Formula	Space group	Functional	Result
Zr2Pt2Cu2InAl	P-4m2	r²SCAN	mean net atomic charge of Zr from Bader analysis 1.67 e; mean net atomic charge of Pt from Bader analysis -2.11 e; mean net atomic charge of Cu from Bader analysis -0.47 e; mean net atomic charge of In from Bader analysis 0.26 e; mean net atomic charge of Al from Bader analysis 1.56 e
Sc2InAlC	P4/mmm	r²SCAN	mean net atomic charge of Sc from Bader analysis 1.54 e; mean net atomic charge of In from Bader analysis -1.74 e; mean net atomic charge of Al from Bader analysis 1.50 e; mean net atomic charge of C from Bader analysis -2.83 e
LaBi$_{2}$O$_{4}$F	No. 123	r²SCAN	mean net atomic charge of La from Bader analysis 2.18 e; mean net atomic charge of Bi from Bader analysis 1.92 e; mean net atomic charge of O from Bader analysis -1.29 e; mean net atomic charge of F from Bader analysis -0.85 e
ZrTi2Pd	P4/mmm	r²SCAN	mean net atomic charge of Zr from Bader analysis 0.09 e; mean net atomic charge of Ti from Bader analysis 0.74 e; mean net atomic charge of Pd from Bader analysis -1.58 e
C$_{2}$H$_{4}$N$_{6}$O	No. 34	r²SCAN+rVV10	mean net atomic charge of C from Bader analysis 1.60 e; mean net atomic charge of H from Bader analysis 0.42 e; mean net atomic charge of O from Bader analysis -1.24 e; mean net atomic charge of N from Bader analysis -0.61 e
Li$_{3}$NpS$_{4}$	No. 13	r²SCAN	mean net atomic charge of Li from Bader analysis 0.91 e; mean net atomic charge of Np from Bader analysis 2.01 e; mean net atomic charge of S from Bader analysis -1.18 e
ZrMnCuSi2	I-4m2	r²SCAN	mean net atomic charge of Zr from Bader analysis 1.57 e; mean net atomic charge of Mn from Bader analysis 0.26 e; mean net atomic charge of Cu from Bader analysis -0.30 e; mean net atomic charge of Si from Bader analysis -0.77 e
SrCaCuGe$_{2}$Si	No. 69	r²SCAN	mean net atomic charge of Sr from Bader analysis 1.37 e; mean net atomic charge of Ca from Bader analysis 1.43 e; mean net atomic charge of Cu from Bader analysis -0.47 e; mean net atomic charge of Ge from Bader analysis -0.89 e; mean net atomic charge of Si from Bader analysis -0.54 e